First-principles data

[r2SCAN+rVV10] Br4CsSc in C2/c: number of electrons in occupied 5p states per Cs atom = 6.0, mean energy of the filled cesium 5p states measured from the valence band edge = -6.90 eV, number of electrons in occupied 3d states per Sc atom = 1.5, number of electrons in occupied 4p states per Br atom = 5.5, mean energy of the filled bromine 4p states measured from the valence band edge = -1.50 eV
[r2SCAN+rVV10] AsSeSi2Th4 in I4/mmm: Vzz at the Si nucleus = 0.18 ×10²¹ V/m², silicon electric field gradient (EFG) asymmetry parameter = 0.00, Vzz at the As nucleus = -2.81 ×10²¹ V/m², arsenic electric field gradient (EFG) asymmetry parameter = 0.00, As quadrupolar coupling magnitude = 21.1 MHz, max. NQR freq. (As) = 10.6 MHz
[r2SCAN+rVV10] Ba2Cl6Zn in P21/c: number of electrons in occupied 5p states per Ba atom = 6.0, mean energy of the filled barium 5p states measured from the valence band edge = -10.59 eV, number of electrons in occupied 3d states per Zn atom = 10, mean energy of the filled zinc 3d states measured from the valence band edge = -4.81 eV, number of electrons in occupied 3p states per Cl atom = 5.7, mean energy of the filled chlorine 3p states measured from the valence band edge = -1.34 eV
[r2SCAN] Cs3SiTe3 in C2/m: non-SOC r2SCAN band gap = 2.08 eV
[r2SCAN] dimolybdenum carbide in P-31m: stiffness matrix element C11 = 500 GPa, stiffness matrix element C12 = 191 GPa, stiffness matrix element C13 = 236 GPa, stiffness matrix element C33 = 481 GPa, stiffness matrix element C44 = 176 GPa, stiffness matrix element C15 = -4.2 GPa
[r2SCAN] AuPdY2 in P4/mmm: plasma frequency = 5.93 eV, vF,rms = 6.76 ×10⁵ m/s, product of electrical resistivity ρ and carrier mean free path λ = 9.82 ×10⁻¹⁶ Ω m², lowest plasma frequency ωp = 5.82 eV, largest principal plasma frequency = 5.98 eV, figure of merit ρλ along the optimal transport axis = 9.71 ×10⁻¹⁶ Ω m²
[r2SCAN] chromium diboride in R-3m: shortest B–B bond length = 1.68 angstrom, NN Cr–B separation = 2.09 angstrom
[r2SCAN] CuNi3 in P4/mmm: absorptive part of the interband relative permittivity at 0.5 eV = 124, absorptive part of the interband relative permittivity at 0.75 eV = 81, absorptive part of the interband relative permittivity at 1 eV = 47, absorptive part of the interband relative permittivity at 1.25 eV = 38, absorptive part of the interband relative permittivity at 1.5 eV = 29, absorptive part of the interband relative permittivity at 2 eV = 19
[r2SCAN] C3OsSc3 in Cmcm: bare Drude plasma energy = 2.68 eV, lowest principal unscreened plasma frequency = 1.98 eV, lowest plasmon energy = 11.81 eV, solar absorptance αs (opaque) = 55 %, visible light transmission (VLT) through a 10 nm film = 38 %, bandwidth of hyperbolic dispersion = 0.00 eV
[HSE06] Sr2YCu2CoO7 in Ima2: computed smallest direct band-gap energy Eg,dir = 2.94 eV
[r2SCAN shifted to the HSE06 gap] Ca2MnN2 in C2/m: refractive index in the long-wavelength limit = 3.77, electronic dielectric constant = 14.2, real part of the complex refractive index at 589 nm = 2.89, zero-frequency electronic birefringence Δn(0) = 1.854, birefringence at a wavelength of 589 nm = 1.610, photon energy at which the direct absorption coefficient reaches 1 μm⁻¹ = 0.66 eV
[r2SCAN] Ca2Cu3Si5 in Ibam: plasma frequency = 3.92 eV, vF,rms = 6.60 ×10⁵ m/s, product of electrical resistivity ρ and carrier mean free path λ = 23.9 ×10⁻¹⁶ Ω m², lowest plasma frequency ωp = 1.61 eV, largest principal plasma frequency = 5.27 eV, figure of merit ρλ along the optimal transport axis = 14.2 ×10⁻¹⁶ Ω m²